## Ag (Fm-3m), mode I cleavage on (110), cut between atomic planes 1.45 Å apart
DFT (r2SCAN) results
traction at a rigid opening displacement of 0.15 Å: 6.65 GPa
traction at a rigid opening displacement of 0.3 Å: 10.1 GPa
traction at a rigid opening displacement of 0.45 Å: 11.7 GPa
traction at a rigid opening displacement of 0.6 Å: 12.2 GPa
traction at a rigid opening displacement of 0.8 Å: 11.9 GPa
traction at a rigid opening displacement of 1.05 Å: 10.6 GPa

## wz-GaN containing compensating V_cation (4.17% of cation sites) and V_N (4.17% of N sites), stress-free, Ga46N46 cell
hybrid DFT (HSE06) results
remark: not checked against measurements
longitudinal acoustic velocity along c (open circuit): 7.58 km s⁻¹

## gas-phase reaction AlH2(NEt2) → AlH2(NHEt) + C2H4
r2SCAN-D4//PBE0-D3(BJ) results
remark: not checked against measurements
enthalpy of activation at 298 K (one step): 294.4 kJ mol⁻¹

## one W adatom on free-standing monolayer 1H-MoS2 with two S vacancies, one per face at the closest possible separation, under 6% biaxial tensile strain, at the transition state for passing through
r2SCAN+rVV10 results
d⊥ from the sheet mid-plane: 0.00 Å
net Bader charge of W: 0.17 e
W magnetic moment (Hirshfeld): 0.15 Bohr magnetons
total spin magnetic moment: 2 Bohr magnetons
shortest tungsten–molybdenum distance: 2.38 Å
E_def(sheet): 0.59 eV